Calculated properties

N12 predicts that the (110) surface of Rh₅CoAl₄ (P4/mmm, tetragonal) (4.2 Å slab) has a DOS within ~0.2 eV of E_F of 0.835 states/eV per atom, a spin polarization P close to the Fermi level of -29.35 % and a highest spin moment of any atom of 1.799 μB.

optB88-vdW gives the (100) surface of TiNb2 (I4/mmm) (11.4 Å film) a DOS within ~0.2 eV of E_F of 1.218 states/eV per atom.

r2SCAN+SOC gives the (112̄0) surface of Hf₂GaC (R3̄m, rhombohedral) (8.1 Å slab) a DOS within ~0.2 eV of E_F of 0.500 states/eV per atom.

r2SCAN predicts that Mg₄La₂IrRh (Amm2, orthorhombic) has a DOS within ~0.2 eV of E_F of 0.655 states/eV per atom.

LDA gives the (100) surface of Mo₅Ag (C2/m, monoclinic) (7.7 Å slab) a DOS within ~0.2 eV of E_F of 0.798 states/eV per atom.

HSE06 gives the (010) surface of Hf₃PTe₃ (P2₁/m, monoclinic) (9.6 Å slab) a DOS within ~0.2 eV of E_F of 0.343 states/eV per atom.

r2SCAN predicts that the (110) surface of Rh₃Ni (Pmmm, orthorhombic) (6.5 Å slab) has a DOS within ~0.2 eV of E_F of 1.329 states/eV per atom, a spin polarization P close to the Fermi level of -0.57 % and a highest spin moment of any atom of 1.084 μB.

r2SCAN gives MoVS4 (Cm) a DOS within ~0.2 eV of E_F of 0.475 states/eV per atom.

r2SCAN gives the (010) surface of Au₆Ag₅Sn (C2/m, monoclinic) (13.1 Å slab) a DOS within ~0.2 eV of E_F of 0.271 states/eV per atom.

PBEsol gives the (11-20) surface of PtFeO2 (R-3m) (5.6 Å film) a DOS within ~0.2 eV of E_F of 0.688 states/eV per atom, a spin polarization P close to the Fermi level of -27.19 % and a highest spin moment of any atom of 2.863 μB.

SOGGA predicts that the (101̄0) surface of YPt₂Sn (P6₃/mmc, hexagonal) (7.8 Å slab) has a DOS within ~0.2 eV of E_F of 0.722 states/eV per atom.

r2SCAN+SOC predicts that the (001) surface of PtSbAs (P21/c) (9.4 Å film) has a DOS within ~0.2 eV of E_F of 0.339 states/eV per atom.

WC predicts that the (0001) surface of Mg₄Au₂Sn (R3̄m, rhombohedral) (7.7 Å slab) has a DOS within ~0.2 eV of E_F of 0.285 states/eV per atom.

MS-B86bl predicts that the (110) surface of MgAg₈Sn₂ (C2/m, monoclinic) (7.9 Å slab) has a DOS within ~0.2 eV of E_F of 0.423 states/eV per atom.

GAM gives the (101̄0) surface of YSc₃Ni₄ (R3̄m, rhombohedral) (6.4 Å slab) a DOS within ~0.2 eV of E_F of 0.893 states/eV per atom.

LDA predicts that the (101̄0) surface of Mg₃Y₃Cu₂Ga (P6̄2m, hexagonal) (19.3 Å slab) has a DOS within ~0.2 eV of E_F of 0.757 states/eV per atom.

HSE06 predicts that the (001) surface of Ti₄In₂C (I4₁/amd, tetragonal) (6.4 Å slab) has a DOS within ~0.2 eV of E_F of 0.515 states/eV per atom.

PBEsol predicts that the (100) surface of Mg₆CuZn (I4/mmm, tetragonal) (8.8 Å slab) (remark: doubtful) has a DOS within ~0.2 eV of E_F of 0.428 states/eV per atom.

LDA gives Y₂Pd₂Au (P4/mbm, tetragonal) (remark: doubtful) a DOS within ~0.2 eV of E_F of 0.549 states/eV per atom.

HISS gives the (010) surface of Pd₄Ni₂Ge₂Si (Amm2, orthorhombic) (5.4 Å slab) a DOS within ~0.2 eV of E_F of 0.243 states/eV per atom.

r2SCAN gives the (001) surface of Y₅Ir₂ (C2/c, monoclinic) (10.6 Å slab) a DOS within ~0.2 eV of E_F of 0.955 states/eV per atom.

PBEsol predicts that the (112̄0) surface of CuAl₃ (R3̄m, rhombohedral) (7.0 Å slab) has a DOS within ~0.2 eV of E_F of 0.364 states/eV per atom.

HSE06 gives the (100) surface of NbRhPtCu (I-4m2) (5.9 Å film) a DOS within ~0.2 eV of E_F of 0.714 states/eV per atom.

PBEsol gives the (100) surface of BaMnRhP₂ (I4̄m2, tetragonal) (3.9 Å slab) a DOS within ~0.2 eV of E_F of 0.710 states/eV per atom, a spin polarization P close to the Fermi level of -24.44 % and a highest spin moment of any atom of 3.082 μB.

LDA predicts that a (0001) film of NiSe (about 8 Å thick, with Te for the outermost Se) has a DOS within ~0.2 eV of E_F of 0.803 states/eV per atom.

r2SCAN gives the (110) surface of ErTl (Pm3̄m, cubic) (10.6 Å slab) (remark: doubtful: the cells may be in different spin or electronic states, so their differences needn't come from the stated change) a DOS within ~0.2 eV of E_F of 1.886 states/eV per atom, a spin polarization P close to the Fermi level of -66.60 % and a highest spin moment of any atom of 2.709 μB.

r2SCAN predicts that the (112̄0) surface of TiCrAlC (P6̄m2, hexagonal) (4.4 Å slab) has a DOS within ~0.2 eV of E_F of 0.494 states/eV per atom.

vdW-DF3-opt1 gives a slab cut parallel to the (100) plane of Sc₂Te (ca. 8 Å thick, outermost scandium exchanged for indium) a DOS within ~0.2 eV of E_F of 0.970 states/eV per atom.

HSE06 gives ScS (scandium monosulfide) (P6₃/mmc, hexagonal) a DOS within ~0.2 eV of E_F of 0.410 states/eV per atom and an average Fermi velocity of 5.554 10⁵ m/s.

HSE06 gives BaPd₂Sb₂ (P4/nmm, tetragonal) a DOS within ~0.2 eV of E_F of 0.428 states/eV per atom.

vdW-DF gives the (110) surface of CaNiGa2 (Cmcm) (11.2 Å film) a DOS within ~0.2 eV of E_F of 0.521 states/eV per atom.

r2SCAN gives the (100) surface of CaPt3Si (I4mm) (4.0 Å film) (remark: doubtful) a DOS within ~0.2 eV of E_F of 0.167 states/eV per atom.